First-principles data

Formula  Symmetry  System  Method  Remark  Result  observed
rhombohedral ReCu₂Cl₆  #148  -  rVV10  not the ground state  hole effective mass mh* harmonically averaged over directions 1.903 m_e; largest single-site spin moment (m_max) 1.665 Bohr magnetons  -
YVO4  I41/amd  -  PBE+U  -  E_f -3.21 eV per atom  -
4H-SiC  P63mc  -1% biaxial strain in the (11-20) plane  PBE0@PBE  -  calculated minimum direct band gap 5.083 eV  unstrained SiC (3C, F-43m): smallest direct gap 6.0 eV (298 K)
SiC2  P-3m1  +0.5% biaxial strain in the (0001) plane  non-SCC DFTB (tight binding)  -  atomic volume 9.4 Å³/atom  -
wurtzite AlP  P63mc  -  PET-OMat-S (machine-learned potential)  -  GH 46.34 GPa; isotropic Young's modulus in the Voigt–Reuss–Hill (VRH) scheme 117.2 GPa; elastic constant C11 150.8 GPa; elastic constant C12 59.40 GPa; elastic constant C13 39.01 GPa; elastic constant C33 171.6 GPa  -
orthorhombic SrMnTiSe₄  #74  -1.5% biaxial strain in the (001) plane  DFT (PBEsol)  -  maximum distance from Ti to its first-shell neighbors 2.629 Å; ε⊥ (normal to the (001) plane) 1.472 %  -
monoclinic AlTaO₄  #12  -3% biaxial strain in the (001) plane, other dimensions held  DFT (PBEsol)  -  electron band mass 1.07 m_e  -
tetragonal CeAgCuGe₂  #119  -  DFT (PBE)  -  atomic volume 19.3 Å³/atom  -
orthorhombic Ta₃MoSe₈  #71  at 20 GPa  r2SCAN meta-GGA  -  atomic volume 19.8 Å³/atom  -
cubic LiPbI₃  #221  -  DFT (PBEsol)  -  hole effective mass mh* harmonically averaged over directions 0.136 m_e  -
orthorhombic ordered Sn₀.₅Si₀.₂₅Ge₀.₂₅O₂  #71  +3% biaxial strain in the (001) plane  r2SCAN meta-GGA  -  hole effective mass mh* harmonically averaged over directions 1.455 m_e  -
TiSeTe  -  sheet  HSE06 hybrid DFT  -  calculated electronic band gap 0.66 eV  -
cubic Li₃TlTe₃  #221  -  MACE-MPA-0 (machine-learned potential)  -  E_f -0.55 eV per atom  -
rhombohedral Mg₂GeHgO₄  #160  -  PBE+D3(BJ)  -  atomic volume 12.5 Å³/atom  -
rhombohedral ordered GaSe₀.₅S₀.₅  #160  -  DFT-LDA  -  calculated electronic band gap 1.06 eV  -
rhombohedral Y₂Sc₂InN₅  #160  -  DFT (PBE)  -  hole effective mass mh* harmonically averaged over directions 0.428 m_e  -
rhombohedral TiTaC₂  #160  -  DFT-LDA  -  atomic volume 13.1 Å³/atom  -
tetragonal CsFeBr₄  #123  -  DFT-LDA  -  largest single-site spin moment (m_max) 3.437 Bohr magnetons  -
orthorhombic Au₂In  #38  -  PET-OMat-S (machine-learned potential)  -  atomic volume 20.2 Å³/atom  -
trigonal ordered AlTe₀.₂₅Se₀.₂₅S₀.₅  #156  +1.5% biaxial strain in the (0001) plane, other dimensions held  PBE+D3(BJ)  -  ⟨dNN⟩ 2.454 Å; minimum first-shell coordination distance d_min of Al 2.381 Å; maximum distance from Al to its first-shell neighbors 2.608 Å  -
AlB2-type TaB2  P6/mmm  -  DFT (PBEsol)  -  D(E) averaged from about 0.2 eV below to about 0.2 eV above EF 0.335 states/eV per atom; average electron speed at the Fermi level 8.654 10⁵ m/s  -
Nd2VCrO6  P4/mmm  at 8 GPa  DFT (PBE)  -  D(E) averaged from about 0.2 eV below to about 0.2 eV above EF 1.450 states/eV per atom; near-EF spin polarization 86.65 %; largest single-site spin moment (m_max) 3.156 Bohr magnetons  -
Ga2AlP3  I-4m2  -2.4% biaxial strain in the (001) plane, other dimensions held  GW (G₀W₀@PBEsol)  -  calculated minimum direct band gap 2.513 eV  -
hexagonal GaNbC₂  #186  -  DFT (PBEsol)  -  atomic volume 13.3 Å³/atom  -
rhombohedral AuGaO₂  #160  -  DFT-LDA  -  atomic volume 12.9 Å³/atom  -
rutile TiO2  P42/mnm  -3% biaxial strain in the (001) plane  Buckingham (force field)  -  strain energy 27.65 meV/atom; mean in-plane stress σ∥ (positive = tensile) -15.24 GPa  -
tetragonal Sr₂SnPbO₆  #87  -  r2SCAN meta-GGA  doubtful: it includes the strain energy of another functional's geometry  E_f -2.24 eV per atom  -
hexagonal CsTiBr₃  #194  +3% uniaxial strain along [1-100]  DFT (PBE)  -  D(E) averaged from about 0.2 eV below to about 0.2 eV above EF 0.717 states/eV per atom; near-EF spin polarization 82.50 %; largest single-site spin moment (m_max) 1.151 Bohr magnetons; strain energy 1.064 meV/atom; σ (uniaxial, tension positive) 0.434 GPa  -
rhombohedral ordered Sn₀.₁₂₅Si₀.₈₇₅  #146  -  DFT-LDA  -  atomic volume 18.9 Å³/atom  -
tetragonal HfSi₅Ge₆  #115  -  PET-OMAD-S (machine-learned potential)  -  E_f 0.12 eV per atom  -
trigonal MoSTe  #164  -  PBE+D3(BJ)  -  E_f -0.59 eV per atom  -
LaAl6  Pm-3m  -  DFT (PBEsol)  -  atomic volume 31.2 Å³/atom  -